Computed values

crystal	system	method	remark	result
bare Si(100) slab with p(2×2) dimer buckling	F atom (bonded to C; one of 6 alike) of intact adsorbed hexafluoroacetylacetone (enol), surface concentration Γ = 0.85 nm⁻²	HSE06 ΔSCF on r²SCAN+rVV10 geometries	its lab check passed, but had no case like this	F 1s XPS peak position on a binding-energy scale zeroed at the adsorbate-free surface's vacuum level and calibrated with one measured line 693.07 eV
bare Mo(110)	F atom (in F3W; bonded to W) of the adsorbed product of the step WF4* → WF3* + F* (earlier: WF6 dissociates at its bond to F, then the fragment gives F to the face), coverage 0.89 per nm²	r²SCAN ΔSCF on r²SCAN+rVV10 geometries	its lab check passed, but had no case like this; the product may have lower forms	EB(F 1s) (EF = 0, calibrated to one experimental line) 683.38 eV
uncovered, distorted (100) face of TaN in its cubic phase	F atom (in C4F6; bonded to C, and to Ta of the surface; one of 2 alike) of reacted octafluorocyclobutane (split into C4F6 (on Ta) and 2 × F (on Ta)), surface concentration Γ = 0.65 nm⁻²	RPBE ΔSCF on r²SCAN+rVV10 geometries	its lab check passed, but had no case like this; the thin slab distorts; the surface is metastable, as it has a lower form; the slab is probably too thin, so it may be 0.4 eV off; other products may be lower	EB(F 1s) (EF = 0, calibrated to one experimental line) 688.21 eV
β-Si3N4(0001) with 6.0 F and 6.0 NH per nm²	F atom (bonded to N of the surface) of reacted F2 (split into F (on N) and F (on Si)), surface concentration Γ = 0.67 nm⁻²	HSE06 ΔSCF on r²SCAN+rVV10 geometries	its lab check passed, but had no case like this; other products may be lower; less sure, as electrons probably drifted into a level that the hole pulls down	F 1s XPS peak position on a binding-energy scale zeroed at the adsorbate-free surface's vacuum level and calibrated with one measured line 690.95 eV